First-principles data

gallium mononitride, magnesium substitutional on gallium next to a fluorine interstitial, charge -1, spin 1/2, about Cs symmetry, nucleus: Ga with 4 N at 1.94 to 1.95 Å, 4.15 Å from the atom with the most spin, mean of 2 alike by HSE06 hybrid DFT (remark: the isotropic part lacks core polarization) → isotropic ⁶⁹Ga hyperfine coupling a -3.10 MHz, axial ⁶⁹Ga hyperfine coupling b (A∥ = a + 2b) 1.61 MHz